DFT results

The neutral Zn vacancy (V_Zn) in YSc2Zn (P4/mmm, no. 123) (simulation box of 32 atoms) was studied in HSE06, where its average DOS within approximately ±0.4 eV of the Fermi level equals 0.923 states/eV per atom.

the Cs2WO2F4 (010) surface (C2/m, no. 12) (thickness t = 6.1 Å) was studied in PBEsol, where its surface energy γ equals 0.18 J m⁻².

Within HSE06, a Cr substitutional on Mo (Cr_Mo) in Zr3MoSi2 (Pmc2_1, no. 26) (1-in-4 replacement) (remark: doubtful: it includes the strain energy of another functional's geometry) is found to have a ΔE_sub of 1.01 eV.

A Nb substitutional on Sn (Nb_Sn) in Ba3MnSn2O9 (P-3m1, no. 164) (1-in-4 replacement) was studied in PBEsol, where its a equals 5.720 Å, its unit-cell parameter c equals 7.018 Å, its avg. dopant–NN distance (6 neighbors) equals 1.993 Å and its relative variation of the volume per atom equals 0.769 %.

Within AM05, the Sr2OsH6 (110) surface (Fm-3m, no. 225) (thickness t = 8.0 Å) (remark: doubtful: it includes the strain energy of another functional's geometry) is found to have a surface energy γ of 0.77 J m⁻².

Within r2SCAN, Sc6PtSe5 (C2/m, no. 12) is found to have a shortest nearest-neighbor distance of 2.601 Å.

A neutral In-on-Pd antisite (In_Pd) in HfPd4In3 (I4/mmm, no. 139) (32-atom supercell, elemental reference states) was studied in PBEsol, where its ΔE_f equals 2.23 eV.

Within HSE06, a La substitutional on Sc (La_Sc) in yttrium orthoscandate (YScO3) (Pnma, no. 62) (with 25% lanthanum) is found to have an a of 5.758 Å, a b of 8.376 Å, a unit-cell parameter c of 5.467 Å, an avg. dopant–NN distance (6 neighbors) of 2.361 Å and a relative variation of the volume per atom of 8.025 %.

A two-dimensional crystal of SiSbSe3 (R-3, no. 148) (1 layer thick) was studied in SevenNet-0+D3(BJ) (machine-learned potential), where its cleavage energy equals 0.35 J m⁻².

Within r2SCAN, the MgCrO3 (0001) surface (R-3, no. 148) (thickness t = 9.1 Å) is found to have a magnetization M of 0.40 Bohr magnetons per atom.

Within r²SCAN+D3(BJ), Hf5Bi4 (I4/m, no. 87) is found to have a cell volume per atom of 25.6 Å³ per atom.

Within HSE06, a Re substitutional on W (Re_W) in UWC2 (Pnma, no. 62) (with 12.5% rhenium) is found to have an average DOS within approximately ±0.4 eV of the Fermi level of 0.517 states/eV per atom.

Within HSE06, an Al substitutional on Ge (Al_Ge) in Fe5Ge3 (P6_3/mcm, no. 193) (1-in-12 replacement) (remark: doubtful: the cells may be in different spin or electronic states, so their differences needn't come from the stated change) is found to have a ΔE_sub of -2.24 eV.

Within PBEsol, a (111) film of Y2Ni6B (about 9 Å thick (on the ordered crystal's own axes)) is found to have a work function Φ of 3.78 eV.

Within r2SCAN, the (10-10) surface of Nb6CN2 (P-31m) (13.8 Å film) is found to have a surface energy γ of 2.80 J m⁻².

The neutral Sn vacancy (V_Sn) in Pt9CuSn2 (P4/mmm, no. 123) (simulation box of 24 atoms) was studied in r2SCAN, where its average displacement of first-nearest-neighbor atoms away from the defect site equals -0.045 Å and its maximum host-atom displacement equals 0.094 Å.